With GAM, we obtain for the SrRh₂Ga₂ (0 1 0) surface (space group Fddd, No. 70) (10.5 Å slab) a surface energy of 1.05 J/m2.
With PBEsol, we obtain for the Y₂Sc₃ (1 1 0) surface (space group I4/mmm, No. 139) (7.1 Å slab) a surface energy of 1.15 J/m2.
Calculations on the CaLaCuGa (1 1 0) surface (space group F-43m, No. 216) (10.2 Å slab) with PBEsol yield a surface energy of 0.83 J/m2.
Calculations on the Co₇Ga₃ (0 1 0) surface (space group C2/m, No. 12) (6.0 Å slab) with r2SCAN yield a surface energy of 1.91 J/m2.
Calculations on the MgBeCd₂Te₄ (0 1 0) surface (space group Cm, No. 8) (8.8 Å slab) with PET-OMat-S (machine-learned potential) yield a surface energy of 0.19 J/m2.
Calculations on the YPo (0 0 1) surface (space group Fm-3m, No. 225) (15.6 Å slab) with r²SCAN+rVV10 yield a surface energy of 0.27 J/m2.
With r2SCAN, we obtain for the Nb₄Rh (0001) surface (space group R-3m, No. 166) (13.8 Å slab) a surface energy of 3.26 J/m2.
Calculations on the PdNi₄Cu₄ (1 0 0) surface (space group I4/mmm, No. 139) (7.6 Å slab) with HISS (remark: doubtful: it includes the strain energy of another functional's geometry) yield a surface energy of 1.15 J/m2.
With SevenNet-l3i5 (machine-learned potential), we obtain for the LaTaN₂O (0 1 0) surface (space group Pbcm, No. 57) (5.6 Å slab) a surface energy of 1.04 J/m2.
With r2SCAN, we obtain for the Co₃Pt₅ (1 1 0) surface (space group P4/mmm, No. 123) (7.6 Å slab) (remark: doubtful: it includes the strain energy of another functional's geometry) a surface energy of 2.18 J/m2.
With SevenNet-0 (machine-learned potential), we obtain for the La₃Pd₂Ag (11-20) surface (space group R-3c, No. 167) (3.8 Å slab) (remark: doubtful: the cell's symmetry or starting geometry may have kept it from a lower structure) a surface energy of 0.67 J/m2.
With r2SCAN, we obtain for the TlSe-type thallium monosulfide (1 0 1) surface (7.7 Å slab) a surface energy of 0.40 J/m2.
With PBEsol, we obtain for the Ta₆Ru₅Rh (1 0 0) surface (space group C2/m, No. 12) (12.5 Å slab) a surface energy of 3.11 J/m2.
Calculations on the Ga₄N₃As (0 1 0) surface (space group Cm, No. 8) (6.7 Å slab) with PET-MAD-S 1.6 (machine-learned potential) yield a surface energy of 0.66 J/m2.
With PET-MAD-S 1.6 (machine-learned potential), we obtain for the (100) surface of Ba2TaS2Se2 (space group I4/mmm) (4.8 Å film) a surface energy of 0.53 J/m2.
With r²SCAN+SOC, we obtain for the TiRu₂Si (1 1 0) surface (space group Fm-3m, No. 225) (10.5 Å slab) a surface energy of 2.70 J/m2.